Simulation summary

When a surface Mo atom (bonded to 10 Mo, and to 2 C of the adsorbate; 0.2 Å above the adsorbate-free surface's top heavy atom; one of 2 alike) beside intact adsorbed MgCp2 on bare Mo(110) (coverage 0.89 per nm²) is calculated with r²SCAN on r²SCAN+rVV10 geometries (remark: partly dissociated, with a bond stretched by over 18%), the ground-state Bader charge of Mo is 0.20 e, the net Bader charge of the core-ionized molybdenum atom, core-hole charge included is -0.25 e and the initial-state Mo 3d5/2 CLS range over like atoms (max − min) is 0.07 eV.